With ωB97M-V//ωB97X-D3(BJ), we obtain for Cl atom loss from gaseous MoF4Cl2 to form MoF4Cl (remark: not checked against measurements) a bond dissociation energy (BDE) at 0 K of 1.54 eV.